Compound  Space group  Case  Theory  Remark  Result
HfZrO₄  Cmmm  Cr_Zr  r²SCAN with HSE06 band edges  less sure for a partly filled d or f shell; the host's gap may be too narrow; this method missed its lab check  ε(2-/1-) − E_v 4.69 eV; E_c − ε(2-/1-) 0.61 eV
tetragonal (P42/nmc) Hf0.5Zr0.5O2 with Lu on 6.25% of the cation sites and compensating vacancies on 1.56% of the O sites  -  clamped to the polar phase's (111) plane at -2% biaxial strain, in its own lowest orientation, one quasi-random Hf15Zr15Lu2O63 cell  HSE06 on r²SCAN+rVV10 geometries  not checked against measurements; the tetragonal cell is distorted, and is tetragonal only on average  highest occupied level relative to that of the polar Pca2_1 film, aligned at the anions -0.09 eV; anion-aligned conduction band edge, with the polar Pca21 film's conduction band edge as zero 0.80 eV
N on O's site near the interface of SiO2 on the polar faces of GaN  -  1.2 Å into the amorphous SiO2 from interface 2, the N face, (000-1), of GaN against SiO2, at a site bonded to 2 Si  r²SCAN  one site in one model; includes a wider rearrangement of the stack; not converged with the cell's size; the same calculation in HSE06 missed its lab check  defect transition level (+2/+1) above E_V of GaN 0.01 eV; defect transition level (+1/-1) above E_V of GaN 1.50 eV
bare monoclinic ZrO2(-111)  -  reaction Zr* + 2 B(CH3)3(g) → [2 B in Zr's place, with 2 CH3 adsorbed]* + Zr(CH3)4(g) at a top Zr atom (originally bonded to 6 O), 1.33 nm² cell  ωB97M-V//r²SCAN+rVV10  not checked against measurements  energy of reaction for the conversion 3.48 eV
V_O near the Al₂O₃/Ge(001) interface  -  0.6 Å into a-Al₂O₃ from interface 2 (lower Ge(001)/a-Al₂O₃ interface), site bonded to 1 Al and 2 Ge  HSE  one site in one model; one charge is only metastable; this method missed its lab check  (0/-1) charge transition level above the Ge VBM 1.52 eV; trap depth below the Ge conduction band, 0/-1 transition -0.85 eV; defect level (0/-1) above E_V of a-Al₂O₃ 3.78 eV; E_CBM(a-Al₂O₃) − ε(0/-1) 1.66 eV
clean InP(110) surface after uptake of 8.2 O atoms/nm²  -  reaction O(g) → O(surface), lateral cell area of 1.47 nm²  r²SCAN+rVV10  this method missed its lab check on metals; a rebuilt layer, which a real surface needn't reach  average reaction energy from zero to this coverage -5.93 eV
bond scission in SiHCl₃* giving SiCl₃* + H* on Si-terminated tetragonal WSi₂(112) after adsorption of an additional 14.5 Si atoms nm⁻²  -  simulation cell of 1.24 nm² in the surface plane  harmonic transition-state theory on rev-vdW-DF2  this method missed its lab check on clean surfaces' barriers; an adsorbed state may be short-lived; the search may have missed a lower arrangement of the layer  log10(k_f/s⁻¹) at 200 °C 7.6; log10(k_f/s⁻¹) at 300 °C 8.4; log10(k_f/s⁻¹) at 400 °C 8.9
Ga-As bond-breaking step in wet etching of GaAs (modeled by the Ga(OH)₂(H₂O)-AsH₂ cluster) by liquid water  -  hydrolysis in pure H₂O, 3 explicit waters in addition to the reactants  B3LYP-D4/C-PCM  this method missed its lab check; the metal has fewer neighbors than in many solids, so may react far more easily than its film; the metal may hold too few waters; ωB97M-V's barriers on metals are below measured ones  ΔG(lower → upper point) at T = 25 °C using the barrier-determining pair from ωB97M-V 68.6 kJ mol⁻¹
a-In–Ga–Zn–O with cation ratio In:Ga:Zn = 3:1:2  -  Zn atom (bonded to 5 O; to 4 O without the defect; 2.78 Å from the defect) at interstitial H (charge -1; as a hydroxyl; nearest metals Ga at 2.6 Å, In at 2.7 Å, In at 2.7 Å, Zn at 2.8 Å and Zn at 2.8 Å)  LAK on r²SCAN geometries  such values missed their lab check; a learned potential made the glass; metals trap two of the electrons, and in HSE06 such forms are almost never as stable as charge +1; includes a lasting rearrangement of the glass  ⁶⁷Zn quadrupolar coupling constant C_Q 10.8 MHz
Si–Ge bond oxidation by aqueous H₂O₂/HF in the SiH(GeH₃)₂-GeH₃ cluster model of SiGe  -  3 extra explicit H2O, preassociated etchant at 1 mol/L, multistep oxidation  LC-ωPBE-D3(BJ)/SMD//B3LYP-D4  this method missed its lab check  relative Gibbs energy of the pre-reactive complex (25 °C, separated reactants as zero) 20.2 kJ mol⁻¹; Gibbs free energy of the first transition state (Si-O bond formation and 2 H transfers) relative to the separated reactants at 25 °C 135.8 kJ mol⁻¹; Gibbs free energy of the intermediate (adduct) relative to the separated reactants at 25 °C 135.4 kJ mol⁻¹; Gibbs free energy of TS2 relative to separated reactants (Ge–O formation, Si–Ge cleavage, O–O cleavage and 2 H transfers, 25 °C) 159.1 kJ mol⁻¹; ΔG of the product complex vs. separated reactants (25 °C) -393.1 kJ mol⁻¹
gaseous MnCp(CO)2(PF3)  -  name: dicarbonyl(cyclopentadienyl)(trifluorophosphine)manganese  ωB97M-V without VV10//ωB97X-D3(BJ)  -  total dipole moment 3.22 D
a-In–Ga–Zn–O with cation ratio In:Ga:Zn = 1:3:6  -  Zn atom (bonded to 4 O; 2.13 Å from the defect) at an O vacancy (charge +2; the missing O was bonded to 1 Ga and 3 Zn; nearest metals Zn at 2.0 Å, Zn at 2.1 Å, Zn at 2.1 Å, Ga at 2.5 Å and Zn at 3.2 Å)  HSE06 on r²SCAN geometries  such values missed their lab check; a learned potential made the glass  ⁶⁷Zn quadrupolar coupling constant C_Q -13.3 MHz
2H-MoSe2 (P63/mmc) with I on 1% of the Se sites (3.2×10²⁰ cm⁻³)  -  bulk layered crystal, periodic array of neutral dopants, at the undoped r2SCAN+rVV10 lattice, no spin-orbit coupling  r²SCAN on r²SCAN+rVV10 geometries  not checked against measurements  E_C at 0.25 of K→H minus E_CBM (undoped host) 0.179 eV; shift on doping of the conduction valley located 0.25 of the way from K to H relative to the conduction band minimum 0.066 eV; E_v − E_v,K (undoped host) 0.323 eV; shift on doping of the K hole-valley depth below the valence band maximum -0.008 eV
Y at the Σ7 (321)[1̄11] symmetric tilt grain boundary in bcc Mo  -  substitutional at the most compressed Mo site, one solute per 0.93 nm²  r²SCAN  this method missed its lab check  segregation energy relative to a substitutional site in bulk Mo (negative = favorable segregation) 0.09 eV
Al₃V  I4/mmm  antisite mixing between the sublattices, D0₂₂, order parameter η = 0.00, η = 1 for full order and 0 for a random solution, moments initially aligned  GGA-PBEsol  a cell changed shape, which a film might not allow  approximate Al share of the projected DOS at the Fermi level 14 %; approximate V share of the projected DOS at the Fermi level 86 %
H-terminated Si(111) (one H per top Si atom) with 2.6 HCl per nm² adsorbed  -  lateral cell area of 1.15 nm²  r²SCAN+rVV10  a rebuilt layer, which a real surface needn't reach  no. of broken back bonds (whole cell) 3